Simulation summary

| Compound | Space group | System | Method | Remark | Result |
|---|---|---|---|---|---|
| (0001)-oriented Mn3Pt surface | P63/mmc | 7.9 Å film | DFT (LDA) | doubtful | work function Φ 5.57 eV |
| (0001)-oriented Ti3Pb surface | P63/mmc | 9.5 Å film | r²SCAN+rVV10 | - | calculated band gap 0.00 eV |